## MnNi5P (P4/mmm), neutral antisite nickel on the phosphorus sublattice (NiP), 28-atom simulation cell
GGA-PBEsol results
DOS near E_F (about ±0.4 eV): 1.031 states/eV per atom
spin polarization around the Fermi energy: 25.77 %
total magnetic moment per cell: 15.14 Bohr magnetons
largest single-site spin moment (m_max): 3.120 Bohr magnetons